Simulation summary

DFT (r2SCAN) predicts that an O vacancy plus F close to the interface between amorphous Al$_{2}$O$_{3}$ and β-phase Ga$_{2}$O$_{3}$($\bar{2}$01) (1.0 Å into the a-Al$_{2}$O$_{3}$ from interface 2) (remark: one site in one model; shallow levels aren't counted) has a stable charge across the gap of β-Ga2O3 of 1 e.